Task: estimate the RPBE at r2SCAN's lattice result for the Al–N complex (AlSi–NSi) in Si (q = 0, C3v).
Answer: average distance between the defect N and its 3 neighbouring Si atoms in a supercell of 64 lattice sites sampled at a single k-point 1.990 Å and Al-N bond distance at the defect in the 64-site cell with one k-point 2.121 Å